Calculated properties

According to ωB97X-D3(BJ), the product complex of the gas-phase ligand exchange BBr3 + AlCl3 → BBr2Cl + AlBrCl2 (singlet) has an entropy at 298 K and 1 bar relative to the separated reactants of -143.8 J/(mol K), a Br-Al distance (additional bond between the two reactants) of 2.62 Å, a Br-Al Mayer bond order (additional bond between the two reactants) of 0.41 and a total Hirshfeld charge on the first reactant's atoms of 0.07 e.
At the TASK on r2SCAN+rVV10 geometries level, the TiC/o-Hf0.5Zr0.5O2/TiC stack in short circuit ((001)-oriented Pca2_1 film, C-terminated (111) electrodes) (8 cation planes thick, ordered alloy, rock-salt TiC strained to fit the film, single domain, polarization counted from cubic fluorite) (remark: not checked against measurements; an electrode reconstructed; an interface reacted) shows an out-of-plane electric field in the film (negative if it opposes the polarization) of 1.3 MV/cm.
At the ωB97M-V//ωB97X-D3(BJ) level, gaseous Ir(PH3) (name: (phosphine)iridium) shows a ground-state spin multiplicity of 2.
At the r2SCAN level, a Zn atom (bonded to 4 O and 1 H; to 4 O without the defect; 2.17 Å from the defect) at interstitial H (charge -1; as H on metal; nearest metals Zn at 1.7 Å, Zn at 1.8 Å, Zn at 2.2 Å, Zn at 2.7 Å and Zn at 2.9 Å) in amorphous oxide with a metal composition of In:Ga:Zn = 1:1:4 (remark: not checked against measurements; a learned potential made the glass; usually not the lowest form at this charge; without the cell's charged background, about 0.2 eV higher per unit of positive charge; with the core hole its sign may differ) shows an initial-state Zn 1s binding-energy shift (relative to its element's mean in the defect-free film) of 0.23 eV and an initial-state Zn 1s binding-energy shift (relative to the same atom without the defect) of -0.07 eV.
At the CCSD(T)//ωB97X-D3(BJ) level, dissociative electron attachment to gas-phase SeH yielding H⁻ and Se (remark: not checked against measurements) shows a thermochemical threshold energy at 0 K of 2.44 eV.
According to r2SCAN, an O atom (bonded to 2 In, 1 Ga and 1 Zn; 3.61 Å from the defect) at an O vacancy (charge +2; the missing O was bonded to 1 In, 1 Ga and 2 Zn; nearest metals Zn at 2.3 Å, Zn at 2.3 Å, Ga at 2.9 Å, Ga at 3.2 Å and In at 3.7 Å) in amorphous oxide with a metal composition of In:Ga:Zn = 4:2:3 (remark: not checked against measurements; a learned potential made the glass; includes a lasting rearrangement of the glass; without the cell's charged background, about 0.2 eV higher per unit of positive charge; with the core hole its sign may differ) has an initial-state O 1s binding-energy shift (relative to its element's mean in the defect-free film) of 0.51 eV and an initial-state O 1s binding-energy shift (relative to the same atom without the defect) of 0.04 eV.
At the r2SCAN level, interstitial O in amorphous InGaZnO4 (at a site where it rests at charge 0 as a peroxide ion, with O bonded to Ga at 2.00 Å, Zn at 2.28 Å, and O bonded to Ga at 1.93 Å, Zn at 2.14 Å, In at 2.43 Å) (remark: a learned potential made the glass; not checked against measurements, and a related check on crystals missed; a single hole may be bound too weakly; one site in one model; includes a lasting rearrangement of the glass; a lower form of another sort isn't counted) shows a transition level below conduction band (-1/-2) of 1.24 eV and a transition level above valence band (-1/-2) of 0.01 eV.
At the ωB97M-V/SMD//B3LYP-D4 level, the intermediate minimum along the reaction coordinate for Ga–O scission by HF in the water-solvated Ga2O3 model cluster Ga(OH)2(H2O)-OGa(OH)2(H2O) (3 further explicit waters, etchant at 1 mol/L, a path on which the metal first binds the new group; at this point: with the bond whole and a new group other than water on the metal) shows a Ga-O Wiberg bond order (bond to the leaving group) of 0.50, an intrinsic atomic orbital charge on the central Ga of 1.43 e, an intrinsic atomic orbital charge on the leaving O of -0.84 e and a Ga-F Wiberg bond order (new bond) of 0.57.
At the rev-vdW-DF2 level, O2 on Co(0001) (remark: this method missed its lab check on binding energies; some starts fell apart, so it may be short-lived) shows a harmonic free energy of adsorption at 10 Pa (200 °C) of 0.31 eV, a harmonic free energy of adsorption at 10 Pa (300 °C) of 0.54 eV and a harmonic free energy of adsorption at 10 Pa (400 °C) of 0.77 eV.
According to r2SCAN, Cu on Ru's site in amorphous Ru50Ta50 (mean over sites) (remark: a learned potential made the glass) has a Bader charge of Cu of -0.44 e, a Bader volume of Cu of 12.7 Å³, a magnetic moment of Cu of 0.0 μB and a distance from Cu to its nearest atom of 2.51 Å.
According to LAK with a full core hole on r2SCAN geometries, an O atom (neighbours Ga at 1.92 Å (which has 4 O), Zn at 1.99 Å (4 O), Zn at 2.01 Å (4 O), Zn at 2.07 Å (4 O); 2.55 Å from the defect) at an O vacancy (charge +2; the missing O was bonded to 4 Zn; nearest metals Zn at 2.2 Å, Zn at 2.3 Å, Zn at 2.5 Å, Zn at 2.6 Å and Zn at 2.7 Å) in amorphous oxide with a metal composition of In:Ga:Zn = 1:3:6 (broadened by 1 eV, energy scale aligned to the experimental peak of ZnO) (remark: such values missed their lab check; a learned potential made the glass) has an onset of the O K-edge absorption (where the cross-section reaches 0.25 Mb) of 532.03 eV, a centroid of the O K-edge absorption (over 528 to 548 eV) of 538.52 eV, a peak energy of the O K-edge absorption (1st of 3 peaks) of 534.9 eV, a peak energy of the O K-edge absorption (2nd of 3 peaks) of 537.6 eV and a peak energy of the O K-edge absorption (3rd of 3 peaks) of 542.8 eV.
According to r2SCAN+rVV10, single Zr atom on freestanding pristine monolayer 1H-MoSe2 (adatom binding site, substrate supercell of 81 atoms) has a highest filled level relative to the vacuum (on the atom's side) of -3.95 eV and a lowest empty level relative to the vacuum (on the atom's side) of -3.64 eV.
At the HSE06 level, a B-for-Al substitution complexed with a Si-for-Al substitution in AlN (global-minimum configuration found for each charge state) (remark: not checked against measurements) shows a transition level above valence band (+1/0) of 4.97 eV, a pressure coefficient of the transition level's height above the valence band (+1/0) of 18 meV/GPa and a pressure coefficient of the transition level's depth below the conduction band (+1/0) of 25 meV/GPa.
According to PBEsol ΔSCF on r2SCAN+rVV10 geometries, a surface Si atom (bonded to 3 O, and to F of the adsorbate; 1.2 Å below the adsorbate-free surface's top heavy atom) beside reacted hexafluorobutadiene (split into C5H3F5 (with CH3 from the slab, with no bond to the surface) and F (on Si)) on SiO2 (amorphous, Si-CH3 coverage 4.1 nm⁻²) (adsorption density 0.69 nm⁻²) (remark: its lab check passed, but had no case like this; one small patch, and a learned potential made the glass; other products may be lower) has a core-level Si 2p3/2 binding energy (from the vacuum level of the adsorbate-free surface, calibrated to one measured line) of 108.44 eV and a core-level Si 2p3/2 binding-energy shift (relative to the substrate's own line) of 0.61 eV.
At the r2SCAN+rVV10 level, HfCl4 adsorbed on the clean NiAl(110) surface (molecular adsorbate, areal density 1.08 nm⁻²) (remark: this method missed its lab check) shows an adsorption energy (negative if bound) of -1.55 eV.
According to RPBE//rev-vdW-DF2, the reaction Ru(EtCp)(dmpd)* → Ru(CH3C(CH)CHC(CH2)CH3)(EtCp)* + H* on Ru(10-15) (dmpd: 2,4-dimethylpentadienyl) has an activation barrier from the adsorbed reactant of 0.37 eV and an energy of the transition state relative to the gas-phase reactant of -1.17 eV.
According to HSE06 ΔSCF on r2SCAN geometries, an O atom (neighbours Ga at 1.90 Å (which has 5 O), In at 2.20 Å (5 O), In at 2.23 Å (6 O), In at 2.34 Å (5 O); 3.64 Å from the defect) at an O vacancy holding one H (charge -1; as H on metal; the missing O was bonded to 1 In and 2 Ga; nearest metals Ga at 1.9 Å, Ga at 2.0 Å, In at 2.2 Å, In at 3.1 Å and Ga at 3.2 Å) in amorphous indium-gallium oxide (1:1 In:Ga) (remark: not checked against measurements; a learned potential made the glass; it may ionize in a larger cell; metals trap two of the electrons, and in HSE06 such forms are almost never as stable as charge +1; without the cell's charged background, about 0.2 eV higher per unit of positive charge) has a core-level O 1s binding-energy shift (relative to its element's mean in the defect-free film) of -0.56 eV.
According to r2SCAN, W interstitial in a-Ta4N5 (initial guess: largest voids, structure relaxed, mean across sites) (remark: a learned potential made the glass) has a Bader charge of W (at rest) of 1.10 e, a Bader volume of W (at rest) of 14.8 Å³, a magnetic moment of W (at rest) of 0.0 μB and a distance from W to its nearest atom (at rest) of 2.06 Å.
At the HSE06-D3(BJ)//r2SCAN+rVV10 level, the etch reaction 1/2 Al2O3(s) + 3 Hhfac(g) → Al(hfac)3(g) + 1.5 H2O(g) of Al2O3(s) (space group R-3c) (remark: only r2SCAN+rVV10 has a lab check's verdict) shows an overall reaction energy per atom removed of -0.35 eV.
At the harmonic transition-state theory on rev-vdW-DF2 level, H atom transfer from adsorbed CH3CH to the Si-terminated Mo3Si(110) surface, leaving CH2CH* (remark: this method missed its lab check on barriers) shows a log10 of the forward rate constant in s⁻¹ (200 °C) of 8.0, a log10 of the forward rate constant in s⁻¹ (300 °C) of 8.8, a log10 of the forward rate constant in s⁻¹ (400 °C) of 9.4 and a log10 of the backward rate constant in s⁻¹ (300 °C, per site at unit coverages) of 10.6.
At the r2SCAN+rVV10 level, tetragonal (P42/nmc) Hf0.5Zr0.5O2 with Y on 12.5% of the cation sites and Ta on 12.5% of the cation sites (stress-free, one quasi-random Hf12Zr12Y4Ta4O64 cell) (remark: not checked against measurements) shows a Hill bulk modulus of 199 GPa and a Hill shear modulus of 66 GPa.
According to r2SCAN, a Zn atom (bonded to 4 O; 3.35 Å from the defect) at interstitial H (charge -1; as H on metal; nearest metals Ga at 1.5 Å, Zn at 2.6 Å, Ga at 3.0 Å, Ga at 3.0 Å and Ga at 3.1 Å) in amorphous oxide with a metal composition of In:Ga:Zn = 1:3:2 (remark: not checked against measurements; a learned potential made the glass; usually not the lowest form at this charge; without the cell's charged background, about 0.2 eV higher per unit of positive charge; with the core hole its sign may differ) has an initial-state Zn 1s binding-energy shift (relative to its element's mean in the defect-free film) of 0.10 eV and an initial-state Zn 1s binding-energy shift (relative to the same atom without the defect) of -0.24 eV.
At the transition-state theory on HSE06-D3(BJ)//r2SCAN+rVV10 level, the reaction N-H* + Hf(NMe2)4 → N-Hf(NMe2)3* + HNMe2 (Hf(NMe2)4 = tetrakis(dimethylamido)hafnium) at a full inhibitor layer of acetylacetone (enol) (bound by Hacac + NH2* → C5H7O2* + NH3; 3.4 per nm²), less one molecule per cell, on non-crystalline Si3N4 with 4.3 surface NH2 and 4.3 surface NH per square nanometer (1.16 nm² slab cell, gas phase at 10 Pa) (remark: not checked against measurements; its edge-sharing tetrahedra may be unusually reactive; one patch of a glass that a learned potential made; the slab has a lower form; with estimated vibrations) shows a Arrhenius activation energy of the reaction from the adsorbed state (250 °C) of 2.27 eV, a log10 of the rate constant of the reaction from the adsorbed state in s⁻¹ (250 °C) of -8.8, a log10 of the reverse rate constant in s⁻¹ (250 °C) of 9.4 and a log10 of the reaction probability per collision (250 °C) of -24.0.
According to rev-vdW-DF2//r2SCAN+rVV10, the etch step *Hf + *OH + HF(g) + H2O(g) → *Hf-F + H2O(g) + H2O(g) (HF turning OH into H2O, with H2O as the proton's relay) on hydroxylated monoclinic HfO2(001), with 7.6 bridging OH per nm² (1.06 nm² cell) (remark: not checked against measurements) has a co-adsorption energy of both molecules before reaction (negative if bound) of -1.47 eV, a reaction energy (from the separated reactants to the separated products) of 0.10 eV and a reaction energy (from the separated reactants to the adsorbed products, before desorption) of -1.56 eV.
At the r2SCAN+rVV10 level, polar orthorhombic (Pca21) ZrO2 ((111) film at +3% biaxial strain, uniform polarization reversal with the polar and spacer layers swapping roles) (remark: this method missed its lab check; another path to the same state is lower; real films switch at far lower fields) shows an intrinsic coercive field from the path's steepest slope (forward) of 12.8 MV/cm and an intrinsic coercive field from the path's steepest slope (backward) of 12.7 MV/cm.
At the r2SCAN level, B on Ga's site next to interstitial H in wurtzite GaN (space group P63mc) (charge +1, Cs symmetry, local vibrational mode: the 12th highest of 13, in a phonon gap) (remark: its lab check passed, but had no case like this) shows a harmonic wavenumber of 412 cm-1 and a harmonic wavenumber (¹⁰B in place of ¹¹B at the defect's B) of 416 cm-1.
According to harmonic transition-state theory on RPBE//rev-vdW-DF2, the reaction Mo((CH3)3CN)2(N(CH3)2)2* → Mo(CH3C(CH2)(CH3)N)((CH3)3CN)(N(CH3)2)2* + H* on Mo(110) precovered with 1.7 N(CH3)2 per nm² (1.75 nm² cell) (remark: may be too fast, as any rise to the separated fragments isn't counted) has a log10 of the reaction probability per collision from the gas (300 °C, if the layer doesn't block it) of -19.9.
According to r2SCAN on r2SCAN+rVV10 geometries, one triplet O2 molecule in a-SiCN:H (21 at.% H, Si46N32C26H28) (remark: not checked against measurements; the glass is a bond-switching model; the search can miss sites where the gas takes an electron or reacts; for the intact gas, which may also react with the glass; may be too low, as a cell with no path isn't counted; in some cells another electronic state may be lower) has a barrier to permeation (highest point of the easiest path through the glass, relative to the free gas, median over 3 cells) of 1.41 eV and a barrier to diffusion (highest point of the easiest path through the glass, relative to the lowest site, median over 3 cells) of 1.50 eV.
At the ωB97X-D3(BJ) level, gaseous WOBr3⁻ (triplet, anion of: tribromooxotungsten) shows a Hirshfeld charge on the W atom of 0.33 e, a Hirshfeld charge on the O atom of -0.39 e, a Hirshfeld charge on each Br atom of -0.32 e, a Hirshfeld spin population on the W atom of 1.60, a Hirshfeld spin population on the O atom of 0.00 and a Hirshfeld spin population on each Br atom of 0.13.
According to PBEsol on rescaled r2SCAN geometries (VASP), Sb solute atom at an As lattice site, coherent TB on (111), in GaAs (space group F-43m, No. 216) (twinned by rotation, not reflection, net charge 0) (remark: not checked against measurements) has a segregation energy (on the site nearest the fault plane, negative if bound) of -0.015 eV.
At the PBE0-D3(BJ)/SMD//B3LYP-D4 level, the aqueous cleavage of the Si-N bond of SiH2(NH2)-NHSiH3 (a cluster model of hydrogen-rich nitride or polysilazane) by F⁻ (1 M etchant, 3 more waters treated explicitly, associative channel, distinct from the lowest-lying path found) (remark: this method missed its lab check; rough, as a constrained structure stands in for a saddle; ωB97M-V's Si-N barriers are far below those from measured etch rates) shows a Gibbs energy barrier at 25 °C (largest rise from the reactants or any minimum reached first) of 69.4 kJ/mol.
According to scalar-relativistic r2SCAN, the Nb–Pt pair (neutral atoms, isolated) (for the lowest state found, signed by the polarity of the platinum end) has a dipole moment (1.4 Å apart) of 0.08 D, a dipole moment (1.5 Å apart) of -0.12 D, a dipole moment (1.6 Å apart) of -0.34 D, a dipole moment (1.8 Å apart) of -0.97 D and a dipole moment (2 Å apart) of -1.89 D.